Stillinger-Weber (force field) gives ordered CdS0.25Se0.75 [Pmn21] (pressure: 3 GPa) a V/N of 26 Å3/atom.

DFT (r2SCAN) predicts that CoTi4Si [I422] has a V/N of 15 Å3/atom.